Crystal  Space group  Case  Functional  Remark  Result  measured
scheelite-type hafnium germanate  -  -1.5% axial strain along [100] at fixed cross-section  GGA-PBE  doubtful  hole effective mass m$_{h}$* harmonically averaged over directions 1.339 m0  -
ordered Ge$_{0.25}$Si$_{0.75}$O$_{2}$  No. 143  under biaxial strain of -2% in the (11$\bar{2}$0) plane  GGA-PBEsol  -  hole effective mass m$_{h}$* harmonically averaged over directions 1.892 m0; strain-induced change in total energy 6.823 meV atom⁻¹; mean biaxial stress (tension positive) -3.329 GPa  -
MgZn3S2Se2  P3m1  -  PBE+D3(BJ)  -  hole effective mass m$_{h}$* harmonically averaged over directions 0.347 m0  -
KLaSn2O6  P4/mmm  +1% uniaxial strain along [001]  PBE+D3(BJ)  doubtful  hole effective mass m$_{h}$* harmonically averaged over directions 1.931 m0  -
ordered InCl$_{0.75}$Br$_{0.25}$  No. 123  P = 3 GPa  GGA-PBEsol  -  hole effective mass m$_{h}$* harmonically averaged over directions 0.105 m0  -
PbAl$_{2}$B$_{2}$O$_{7}$  No. 155  -  DFT-LDA  -  hole effective mass m$_{h}$* harmonically averaged over directions 3.629 m0  -
Sb2Cl3Br3  Pm  -  PBE+D3(BJ)  doubtful  hole effective mass m$_{h}$* harmonically averaged over directions 2.021 m0  -
BaPbZr2O6  Amm2  +4.5% biaxial strain in the (001) plane  AM05  doubtful  hole effective mass m$_{h}$* harmonically averaged over directions 1.443 m0  -
Y2ScGaN4  R3m  -  GGA-PBEsol  -  hole effective mass m$_{h}$* harmonically averaged over directions 0.584 m0; G$_{VRH}$ 80.44 GPa; Young's modulus E in the Hill approximation 211.0 GPa; C$_{11}$ 324.1 GPa; C$_{12}$ 138.7 GPa  -
ordered GaTe$_{0.25}$Se$_{0.5}$S$_{0.25}$  No. 156  -  PBE+D3(BJ)  -  hole effective mass m$_{h}$* harmonically averaged over directions 0.270 m0; G$_{VRH}$ 19.42 GPa; Young's modulus E in the Hill approximation 48.14 GPa; C$_{11}$ 87.70 GPa; C$_{12}$ 24.60 GPa  -
MgZn3O4  Cm  +4.5% biaxial strain in the (001) plane, other dimensions held  GGA-PBEsol  -  hole effective mass m$_{h}$* harmonically averaged over directions 0.523 m0  -
PbTiBr$_{6}$  -  free-standing 2D crystal, uniaxially strained by +0.8% along a shortest lattice vector  DFT-LDA  -  hole effective mass m$_{h}$* harmonically averaged over directions 0.908 m0; strain-induced change in total energy 0.033 meV atom⁻¹; uniaxial stress as force per unit width (positive for tension) 0.046 N/m  -
tungstyl chloride  No. 26  -3% uniaxial deformation along [100]  GGA-PBEsol  doubtful  hole effective mass m$_{h}$* harmonically averaged over directions 1.571 m0  -
zirconium(IV) oxide  No. 225  in the unit cell of CeO$_{2}$  GGA-PBEsol  -  hole effective mass m$_{h}$* harmonically averaged over directions 0.721 m0; G$_{VRH}$ 52.78 GPa; Young's modulus E in the Hill approximation 134.8 GPa; C$_{11}$ 329.1 GPa; C$_{12}$ -13.11 GPa  unstrained ZrO2 (baddeleyite, P21/c): shear modulus 97 GPa; unstrained ZrO2 (cubic, Fm-3m): Young's modulus 210 GPa, C11 410 GPa (single crystal, Y2O3-stabilised, 4-20 wt% Y2O3), C12 110 GPa (single crystal, Y2O3-stabilised, 4-20 wt% Y2O3)
B3Sb2As  Imm2  +1.5% biaxial strain in the (001) plane, other dimensions held  GGA-PBEsol  -  hole effective mass m$_{h}$* harmonically averaged over directions 0.211 m0; strain-induced change in total energy 6.143 meV atom⁻¹; mean biaxial stress (tension positive) 3.917 GPa  -
Pb2ZrTiO6  P4/mmm  -  AM05  doubtful  hole effective mass m$_{h}$* harmonically averaged over directions 1.647 m0  -
Li4AsH  I41/a  -1.5% uniaxial strain along [001]  AM05  -  hole effective mass m$_{h}$* harmonically averaged over directions 1.042 m0; strain-induced change in total energy 0.848 meV atom⁻¹; σ (uniaxial, tension positive) -0.895 GPa  -
Hf$_{2}$TiSiO$_{8}$  No. 35  -  GGA-PBE  -  hole effective mass m$_{h}$* harmonically averaged over directions 2.411 m0  -
beryllium selenate  No. 82  -  GGA-PBEsol  doubtful  hole effective mass m$_{h}$* harmonically averaged over directions 2.672 m0  -
double perovskite strontium magnesium tungstate  No. 87  under biaxial strain of -2% in the (001) plane  revPBE+SOC  doubtful  hole effective mass m$_{h}$* harmonically averaged over directions 2.511 m0  -
NaTaSeS  No. 187  -  DFT-LDA  doubtful  hole effective mass m$_{h}$* harmonically averaged over directions 0.491 m0  -
GeSiN2O  Cm  -0.5% biaxial strain in the (001) plane  GLLB-SC  doubtful  hole effective mass m$_{h}$* harmonically averaged over directions 3.496 m0  -
Ge$_{2}$SiN$_{4}$  No. 9  shear strain of +2.25% between the [010] and [001] directions  r²SCAN  doubtful  hole effective mass m$_{h}$* harmonically averaged over directions 1.398 m0  -
ordered MoS$_{1.5}$Se$_{0.5}$  -  free-standing 2D crystal, biaxially strained in plane by +0.5%  GGA-PBE  doubtful  hole effective mass m$_{h}$* harmonically averaged over directions 3.060 m0  -
KScTi$_{2}$O$_{6}$  No. 38  P = 10 GPa  r²SCAN  -  hole effective mass m$_{h}$* harmonically averaged over directions 1.478 m0  -
ordered SnS$_{0.5}$Se$_{1.5}$  No. 12  (100) biaxial strain, ε$_{∥}$ = +2%, ε$_{⊥}$ = 0  PBEsol+D3  doubtful  hole effective mass m$_{h}$* harmonically averaged over directions 0.499 m0  -
ordered Hf$_{0.25}$Zr$_{0.75}$O$_{2}$  No. 115  under biaxial strain of +0.8% in the (001) plane  rev-vdW-DF2  doubtful  hole effective mass m$_{h}$* harmonically averaged over directions 1.545 m0  -
GeZr2O6  C2  +0.5% uniaxial strain along [001]  GGA-PBE  doubtful  hole effective mass m$_{h}$* harmonically averaged over directions 3.640 m0  -
ordered ZnSe$_{0.25}$Te$_{0.75}$  No. 6  -  GGA-PBEsol  -  hole effective mass m$_{h}$* harmonically averaged over directions 0.211 m0; G$_{VRH}$ 24.46 GPa; Young's modulus E in the Hill approximation 63.68 GPa; ν$_{H}$ 0.301; polycrystalline longitudinal elastic wave velocity v$_{l}$ 3.896 km s⁻¹  -
ordered Sn$_{0.75}$Si$_{0.25}$O$_{2}$  No. 47  under biaxial strain of -1% in the (010) plane  GGA-PBE  -  hole effective mass m$_{h}$* harmonically averaged over directions 1.782 m0; strain-induced change in total energy 3.539 meV atom⁻¹; mean biaxial stress (tension positive) -5.022 GPa  -
Ga$_{4}$N$_{3}$Cl$_{3}$  -  free-standing 2D crystal, uniaxially strained by +2% along a shortest lattice vector  PBE+D3(BJ)  -  hole effective mass m$_{h}$* harmonically averaged over directions 2.209 m0  -
ordered In$_{0.25}$Al$_{0.75}$As  No. 215  +0.75% uniaxial deformation along [001]  RPBE  -  hole effective mass m$_{h}$* harmonically averaged over directions 0.193 m0  -